{"formula": "cubic Sc2AuGa", "sg": "#225", "xc": "r²SCAN", "volume [Å³/atom]": 19.2}
{"formula": "Ca2NiVO6", "sg": "P21/m", "xc": "HSE06", "sizes of the largest moments within atomic spheres (Ni) [μB]": 1.05, "sizes of the largest moments within atomic spheres (O) [μB]": 0.19}
{"formula": "monoclinic K2Tb2ZrS6", "sg": "#12", "xc": "r2SCAN+rVV10 shifted to the HSE06 gap", "refractive index at long wavelengths": 2.25, "electronic permittivity": 5.08, "refractive index at 589 nm": 2.40, "birefringence at long wavelengths": 0.184, "birefringence at 589 nm": 0.249, "Abbe number": 10}
{"formula": "rhombohedral K3Tl3NiF8", "sg": "#166", "xc": "HSE06", "calculated least direct gap [eV]": 4.48, "calculated band gap with spin-orbit coupling [eV]": 4.23}
{"formula": "rhombohedral NbSb3(PO4)6", "sg": "#146", "xc": "r²SCAN", "elastic constant (C11) [GPa]": 99.8, "elastic constant (C12) [GPa]": 41.2, "elastic constant (C13) [GPa]": 48.1, "elastic constant (C33) [GPa]": 87.8, "elastic constant (C44) [GPa]": 45.4, "elastic constant (C14) [GPa]": -14.3}
{"formula": "monoclinic MgCoMn3O8", "sg": "#12", "xc": "r2SCAN+U", "nearest neighbours (Mn–O) [Å]": 1.89, "nearest neighbours (Co–O) [Å]": 1.92, "nearest neighbours (Mg–O) [Å]": 2.08}
{"formula": "rhombohedral SrZnAsBr", "sg": "#166", "xc": "r2SCAN+rVV10", "energy above hull [meV/atom]": 44, "cohesive energy [eV/atom]": 3.42, "density [g/cm³]": 4.74}
{"formula": "orthorhombic Y2GeNbN5", "sg": "#36", "xc": "HSE06", "calculated band gap [eV]": 1.09}
{"formula": "orthorhombic Hf2RhIr", "sg": "#63", "xc": "r²SCAN", "electrons per atom (filled shells, Hf 5d)": 2.9, "band centre from the Fermi level (filled shells, Hf 5d) [eV]": -3.11, "electrons per atom (filled shells, Rh 4d)": 8.3, "band centre from the Fermi level (filled shells, Rh 4d) [eV]": -3.22, "electrons per atom (filled shells, Ir 5d)": 7.9, "band centre from the Fermi level (filled shells, Ir 5d) [eV]": -3.40}
{"formula": "cubic Y4ZnSb", "sg": "#216", "case": "Sb-121 Moessbauer spectrometry", "xc": "r²SCAN", "isomer shift against InSb (Sb) [mm/s]": 1.40, "quadrupole coupling (Sb) [mm/s]": 5.43, "field gradient Vzz (Sb) [×10²¹ V/m²]": -12.4, "field gradient's asymmetry (Sb)": 0.00}
{"formula": "rhombohedral Rb2MnU3O11", "sg": "#167", "xc": "r2SCAN+U", "sizes of spin moments (with spin-orbit coupling, Mn) [μB]": 4.28, "net spin moment (with spin-orbit coupling) [μB per formula unit]": 4.99}
{"formula": "tetragonal Li2MgHfO4", "sg": "#119", "xc": "r²SCAN", "energy above hull [meV/atom]": 13, "cohesive energy [eV/atom]": 5.81, "density [g/cm³]": 5.95, "formation energy with spin-orbit coupling [eV/atom]": -2.984}
{"formula": "orthorhombic RbLiThO3", "sg": "#63", "xc": "r2SCAN+SOC", "valence spin splitting [meV]": 0.00, "valence spin splitting coefficient α [eV Å]": 0.00, "conduction spin splitting [meV]": 0.00, "conduction spin splitting coefficient α [eV Å]": 0.00}
{"formula": "rhombohedral RbK2BiCl6", "sg": "#146", "xc": "r2SCAN+rVV10 shifted to the HSE06 gap", "onset of direct absorption at 1 per μm [eV]": 5.22, "calculated onset above band gap [eV]": 0.00, "onset of direct absorption at 10 per μm [eV]": 5.28, "direct absorption at 589 nm [per μm]": 0.00, "efficiency of an ideal solar cell 0.5 μm thick by direct absorption [%]": 0.0}
{"formula": "cubic Ba2NiTaO6", "sg": "#225", "xc": "r2SCAN+U", "plasma frequency [eV]": 2.64, "rms Fermi velocity [×10⁵ m/s]": 4.71, "resistivity times mean free path [×10⁻¹⁶ Ω m²]": 34.8, "spin polarisation of current [%]": 100}
{"formula": "CaMgIn4S8", "sg": "R3m", "xc": "r2SCAN shifted to the HSE06 gap", "refractive index at 589 nm (across c)": 2.67, "refractive index at 589 nm (along c)": 2.65}